Calculated properties

PBEsol run on IrGa2O6, (010) film, about 10 Å thick (on the ordered crystal's own axes), with Se for the outermost O finished: mean nearest-neighbor separation = 1.992 Å, thickness d from the bottommost to the topmost atom = 11.10 Å, distance from a substituted site to the nearest host atom in the film = 2.430 Å
PBEsol run on In1 Pd2 Pu2 (100) surface in P4/mbm, 3.7 Å film (remark: not the ground state) finished: mean nearest-neighbor separation = 2.702 Å, slab thickness between the outermost nuclei = 2.653 Å, smallest interatomic separation = 2.630 Å
HSE06 run on N2 Nb1 O1 Y1 (010) surface in Pmc21, 6.2 Å film finished: mean nearest-neighbor separation = 1.992 Å, slab thickness between the outermost nuclei = 4.631 Å, smallest interatomic separation = 1.882 Å
HSE06 run on ordered BaSe0.5Te0.5 (11-20) surface in R-3m, 4.8 Å film finished: mean nearest-neighbor separation = 3.127 Å, slab thickness between the outermost nuclei = 2.686 Å, smallest interatomic separation = 3.062 Å
r2SCAN run on CaPtGeSi2 in I4mm, (100) surface, 8.5 Å film finished: mean nearest-neighbor separation = 2.549 Å, slab thickness between the outermost nuclei = 6.725 Å, smallest interatomic separation = 2.307 Å
r2SCAN run on Ni5 P2 Sr1 (010) surface in Immm, 12.9 Å film finished: mean nearest-neighbor separation = 2.296 Å, slab thickness between the outermost nuclei = 11.53 Å, smallest interatomic separation = 2.149 Å
PBEsol run on Nb8 Ta1, (100)-oriented film, about 10 Å thick, with Cr for the outermost Nb finished: mean nearest-neighbor separation = 2.683 Å, thickness d from the bottommost to the topmost atom = 7.439 Å, distance from a substituted site to the nearest host atom in the film = 2.622 Å
HSE06 run on MgCdTe2 in Cm, (010) surface, 6.9 Å film finished: mean nearest-neighbor separation = 2.762 Å, slab thickness between the outermost nuclei = 4.976 Å, smallest interatomic separation = 2.727 Å
r2SCAN run on Cu2 Ni5 Ti1 (100) surface in I4/mmm, 3.6 Å film finished: mean nearest-neighbor separation = 2.377 Å, slab thickness between the outermost nuclei = 1.953 Å, smallest interatomic separation = 2.357 Å
r2SCAN run on Hf1 Pd2 Si2 (100) surface in I4/mmm, 3.9 Å film finished: mean nearest-neighbor separation = 2.442 Å, slab thickness between the outermost nuclei = 2.195 Å, smallest interatomic separation = 2.384 Å
PBEsol run on K2 Li2 Sn1 Te4 (110) surface in Fmm2, 13.0 Å film finished: mean nearest-neighbor separation = 2.917 Å, slab thickness between the outermost nuclei = 11.96 Å, smallest interatomic separation = 2.690 Å
r2SCAN run on Au2 La1 Mg1 Zn2 (11-20) surface in P-3m1, 4.5 Å film finished: mean nearest-neighbor separation = 2.749 Å, slab thickness between the outermost nuclei = 2.627 Å, smallest interatomic separation = 2.647 Å
r2SCAN run on Ag1 Al2 V1 (110) surface in P4/mmm, 7.8 Å film finished: mean nearest-neighbor separation = 2.676 Å, slab thickness between the outermost nuclei = 6.053 Å, smallest interatomic separation = 2.572 Å
r2SCAN run on Co2PtNi3 in R-3m, (0001) surface, 12.4 Å film finished: mean nearest-neighbor separation = 2.487 Å, slab thickness between the outermost nuclei = 10.46 Å, smallest interatomic separation = 2.471 Å
r2SCAN run on Ga2 Hf2 W1 (100) surface in P4/mbm, 6.9 Å film finished: mean nearest-neighbor separation = 2.727 Å, slab thickness between the outermost nuclei = 6.180 Å, smallest interatomic separation = 2.662 Å
PBEsol run on Ag1 Cu1 Sn1 (100) surface in I4/mmm, 8.2 Å film finished: mean nearest-neighbor separation = 2.626 Å, slab thickness between the outermost nuclei = 7.249 Å, smallest interatomic separation = 2.576 Å
r2SCAN run on Pb2 S1 Se2 Sn1 (11-20) surface in P-3m1, 4.2 Å film finished: mean nearest-neighbor separation = 2.725 Å, slab thickness between the outermost nuclei = 2.134 Å, smallest interatomic separation = 2.724 Å
r2SCAN run on Ag1 La2 Mg4 Pt1 (110) surface in Amm2, 7.8 Å film finished: mean nearest-neighbor separation = 2.763 Å, slab thickness between the outermost nuclei = 7.358 Å, smallest interatomic separation = 2.584 Å
PBEsol run on Sb1 Th1, (110)-oriented film, about 11 Å thick, with La for the outermost Th finished: mean nearest-neighbor separation = 3.279 Å, thickness d from the bottommost to the topmost atom = 8.436 Å, distance from a substituted site to the nearest host atom in the film = 3.268 Å
PBEsol run on Co1 Fe4 Zr5 (101) surface in P4/mmm, 9.2 Å film finished: mean nearest-neighbor separation = 2.595 Å, slab thickness between the outermost nuclei = 8.411 Å, smallest interatomic separation = 2.445 Å
PBEsol run on NiCuAl3, (11-20) film, about 8 Å thick, with In for the outermost Al finished: mean nearest-neighbor separation = 2.447 Å, thickness d from the bottommost to the topmost atom = 7.953 Å, distance from a substituted site to the nearest host atom in the film = 2.546 Å
PBEsol run on Mn3Co in I4/mmm, (100) surface, 8.7 Å film (remark: doubtful) finished: mean nearest-neighbor separation = 2.396 Å, slab thickness between the outermost nuclei = 7.066 Å, smallest interatomic separation = 2.369 Å
r2SCAN run on In1 Ir2 Ti1 (110) surface in P4/mmm, 10.5 Å film finished: mean nearest-neighbor separation = 2.641 Å, slab thickness between the outermost nuclei = 9.232 Å, smallest interatomic separation = 2.499 Å
PBEsol run on Al1 Si1 Y1, (110)-oriented film, about 7 Å thick (on the ordered crystal's own axes), with In for the outermost Al finished: mean nearest-neighbor separation = 2.603 Å, thickness d from the bottommost to the topmost atom = 6.322 Å, distance from a substituted site to the nearest host atom in the film = 2.616 Å
HSE06 run on ordered Cd0.2Zn0.8S0.4Se0.6 (100) surface in Imm2, 5.9 Å film finished: mean nearest-neighbor separation = 2.378 Å, slab thickness between the outermost nuclei = 4.540 Å, smallest interatomic separation = 2.301 Å
r2SCAN run on Mo4 Si3 V1 (101) surface in I4/mcm, 8.6 Å film finished: mean nearest-neighbor separation = 2.503 Å, slab thickness between the outermost nuclei = 7.309 Å, smallest interatomic separation = 2.391 Å
r2SCAN run on Ca1 Pt5 Y4 (101) surface in P4/mmm, 10.2 Å film finished: mean nearest-neighbor separation = 2.833 Å, slab thickness between the outermost nuclei = 9.032 Å, smallest interatomic separation = 2.753 Å
r2SCAN run on Al1 Au2 (110) surface in Cmc21, 9.6 Å film finished: mean nearest-neighbor separation = 2.563 Å, slab thickness between the outermost nuclei = 8.978 Å, smallest interatomic separation = 2.480 Å
r2SCAN run on O6 Si2 V1 (001) surface in C2/c, 10.0 Å film finished: mean nearest-neighbor separation = 1.638 Å, slab thickness between the outermost nuclei = 10.11 Å, smallest interatomic separation = 1.572 Å
PBEsol run on Au2 Bi1 Sr2, (110)-oriented film, about 14 Å thick (on the ordered crystal's own axes), with Ba for the outermost Sr finished: mean nearest-neighbor separation = 2.983 Å, thickness d from the bottommost to the topmost atom = 12.15 Å, distance from a substituted site to the nearest host atom in the film = 3.177 Å
r2SCAN run on ZrMo4 in I4/m, (100) surface, 3.6 Å film finished: mean nearest-neighbor separation = 2.458 Å, slab thickness between the outermost nuclei = 1.956 Å, smallest interatomic separation = 2.396 Å
PBEsol run on Ge2 Ni1 Pd2 V1 (001) surface in P21/m, 21.6 Å film finished: mean nearest-neighbor separation = 2.452 Å, slab thickness between the outermost nuclei = 20.96 Å, smallest interatomic separation = 2.354 Å